Formula; Space group; Case; Theory; Remark; Result
hexagonal gallium mononitride; -; Os_{Ga} center, charge +2, spin 1/2, about Cs symmetry, nucleus: Ga with 4 N at 1.93 to 2.03 Å, 3.27 Å from the atom with the most spin, mean of 2 alike; HSE06; the isotropic part lacks core polarization; "smallest-magnitude principal value of the ⁶⁹Ga hyperfine tensor 13.0 MHz; ⁶⁹Ga principal hyperfine coupling constant (second largest in magnitude) 13.7 MHz; principal value of A(⁶⁹Ga) with the greatest magnitude 27.5 MHz"
freestanding Hf0.5Zr0.5O2 membrane with (201) faces and 8 cation layers, derived from the antipolar orthorhombic Pbca polymorph; -; hkl relative to a 10.0 Å × 5.2 Å × 5.1 Å cell, alternating Hf and Zr cation planes, each surface covered with 6 H2O per 75 Å² cell; r2SCAN on r2SCAN+rVV10 geometries; the same calculation in r2SCAN+rVV10 missed its lab check; "surface formation energy (mean of both faces, relative to the crystal and free H2O at 0 K) -0.13 J/m²; [E(slab + n H2O) − E(bare slab) − n E(H2O)]/n -1.368 eV"
dissociation of adsorbed CH2C into adsorbed CHC and H on the Al/Ru-terminated RuAl(110) surface; -; -; optB88-vdW//rev-vdW-DF2; not checked against measurements; energy of reaction with all species adsorbed separately -0.06 eV
gas-phase oxidative addition Mo(EtCp)2 + NH3 → MoH(EtCp)2(NH2); -; -; ωB97X-D3(BJ); -; "Hirshfeld charge q_Mo in reactant 1 0.36 e; separation between the N and H atoms of the second reactant's reacting bond 1.01 Å; N–H Mayer bond order in the second reactant (reacting bond) 1.00; N Hirshfeld charge (reactant 2) -0.33 e"
interstitial H near the interface of Si3N4 on the polar faces of GaN; -; 1.0 Å into the amorphous Si3N4 from interface 1, the Ga face, (0001), of GaN against Si3N4, bonded to 1 N at charge +1, bonded to 1 Si at charge -1, Fermi level at the VBM of GaN, against H2 molecules; HSE06; "one site in one model; the defect moves or rebonds away from this site; not checked against measurements"; "formation energy of the 0 charge state 1.79 eV; formation energy of the -1 charge state 3.16 eV"
V_O+N near the a-Al2O3/ZnO(11-20) interface; -; distance from interface 1 into the amorphous Al2O3: 0.5 Å; HSE06; "one site in one model; the glass itself may hold the carrier; includes a wider rearrangement of the stack; this method missed its lab check"; "energy of the +3/+2 transition level relative to the valence-band edge of ZnO 0.80 eV; energy of the +2/+1 transition level relative to the valence-band edge of ZnO 0.89 eV"
MoOCl4(ads) → MoOCl3(ads) + Cl(ads) on Mo3Si(110) (Si termination, H precoverage 14.8 nm⁻²); -; cell cross-section 1.35 nm^2; RPBE//rev-vdW-DF2; "the saddle has no imaginary mode on a rigid slab; the layer rearranges into a higher form than its reference, and a lower one may exist"; ΔEa,app (covered − clean), with gas-phase reference states 0.66 eV
bare (-111) surface of monoclinic HfO2; -; "N atom (in C2H6N; bonded to 2 C, and to Hf of the surface) of the adsorbed product of the step SiH(NMe2)3 → SiH(NMe2)2* + NMe2*, adsorbed at an areal density of 0.76/nm²"; HSE06 ΔSCF on r2SCAN+rVV10 geometries; "not checked against measurements; the product may have lower forms"; N 1s binding energy shift with respect to N bound to 2 C and one Si in gaseous tris(dimethylamino)silane -1.58 eV
clean (111) surface of Al; -; reaction Si2H6 → SiH3* + SiH3* (dissociative adsorption), periodic surface cell, 1.10 nm²; RPBE//r2SCAN+rVV10; "r2SCAN+rVV10 missed its lab check on barriers; a lower path may exist; other bonds change too"; activation energy of the reverse reaction 1.00 eV
elementary step Ru(CH2CHCHCH2)(CO)3* → Ru(CH2CHCHCH)(CO)3* + H* on CO-covered Ru(0001) with 7.5 preadsorbed CO per nm²; -; cell cross-section 1.59 nm^2; harmonic transition-state theory on rev-vdW-DF2; "this method missed its lab check on clean surfaces' barriers; may be too fast, as any rise to the separated fragments isn't counted"; "base-10 logarithm of the forward reaction rate constant in s⁻¹ at 200 °C 5.8; base-10 logarithm of the forward reaction rate constant in s⁻¹ at 300 °C 7.2; base-10 logarithm of the forward reaction rate constant in s⁻¹ at 400 °C 8.1; common logarithm of the reaction probability per surface collision from the gas phase at 300 °C, layer blocking not included 0.0"
hexagonal La2O3; P-3m1; Si on La's site next to a vacancy of O, charge +1, at a 4-fold site of O, C1 but nearly Cs symmetry, local vibrational mode: the 2nd highest of 3; RPBE at r2SCAN's lattice; its lab check passed, but had no case like this; harmonic vibrational frequency 662 cm⁻¹
gaseous GeF(dmamp); -; name: (1-dimethylamino-2-methyl-2-propoxo)fluorogermanium; G0W0@ωB97X-D3(BJ)//ωB97X-D3(BJ); not checked against measurements; "BE of occupied level 22 (levels counted from the highest, degeneracies grouped) 20.7 eV; BE of occupied level 23 (levels counted from the highest, degeneracies grouped) 22.3 eV; BE of occupied level 24 (levels counted from the highest, degeneracies grouped) 23.2 eV; BE of occupied level 25 (levels counted from the highest, degeneracies grouped) 23.9 eV; BE of occupied level 26 (levels counted from the highest, degeneracies grouped) 24.7 eV; BE of occupied level 27 (levels counted from the highest, degeneracies grouped) 29.3 eV"